First-principles data

We ran rev-vdW-DF2 on r2SCAN+rVV10 geometries on Au adatom on free-standing 1H-WSe₂ monolayer with a W monovacancy (remark: not checked against measurements; leaving the opening costs more) and found that its cross-layer diffusion barrier from the global-minimum site is 0.05 eV.
When lone tungsten atom on a free-standing one-layer 1T-TiS₂ membrane with one missing S atom in the top face is calculated with RPBE on r2SCAN+rVV10 geometries (remark: not checked against measurements; a lower path may be missing; the highest hop lies on one face, not in the crossing), the cross-layer diffusion barrier from the global-minimum site is 2.48 eV.
When one In atom on free-standing graphene with a trivacancy is calculated with rev-vdW-DF2 on r2SCAN+rVV10 geometries (remark: not checked against measurements; leaving the opening costs more), the cross-layer diffusion barrier from the global-minimum site is 0.02 eV.
We ran HSE06+rVV10 on r2SCAN+rVV10 geometries on one tin atom on an unsupported, defect-free monolayer of 1T-PtS₂ (remark: not checked against measurements) and found that its cross-layer diffusion barrier from the global-minimum site is 3.25 eV.
We ran rev-vdW-DF2 on r2SCAN+rVV10 geometries on lone Ni atom on a substrate-free pristine InSe single layer (remark: not checked against measurements) and found that its cross-layer diffusion barrier from the global-minimum site is 1.31 eV.
When one Co atom on free-standing pristine monolayer 1H-WSe2, at 6% biaxial tension is calculated with rev-vdW-DF2 on r2SCAN+rVV10 geometries (remark: not checked against measurements; may not be converged; assumes that the spin changes freely), the cross-layer diffusion barrier from the global-minimum site is 1.19 eV.
We ran RPBE on rev-vdW-DF2 geometries on Sr adatom on free-standing 1H-TaS₂ monolayer with a Ta monovacancy (remark: not checked against measurements; the highest hop lies on one face, not in the crossing) and found that its cross-layer diffusion barrier from the global-minimum site is 1.35 eV.
We ran r2SCAN+rVV10 on lone Sr atom on a substrate-free pristine GaS single layer (remark: not checked against measurements) and found that its cross-layer diffusion barrier from the global-minimum site is 3.33 eV.